Simulation summary

crystal, symmetry, system, theory, calculated minimum direct energy gap [eV], experiment
tetragonal zircon BVO, I4₁/amd, -, HSE, 3.674, -
Sr₃P₄, Fdd2, uniaxial strain ∥ [001]: +3%, GGA-PBEsol, 1.088, -
A-lanthana, -, external pressure of 3 GPa, HSE06@PBE, 5.876, "La2O3 (C-form, Ia-3): optical gap 5.6 eV (film, onset of strong absorption, UV absorption edge)"
MoW₂S₃Se₃, -, atomically thin sheet, GLLB-SC, 2.181, -